DFT-PBEsol predicts that Ti3AlC2 in P63/mmc (-1% biaxial strain in the (11-20) plane) has a density of states within about 0.4 eV of the Fermi level of 0.317 states/eV per atom, an energy relative to the unstrained cell of 3.005 meV/atom and a mean in-plane stress, positive in tension of -3.951 GPa.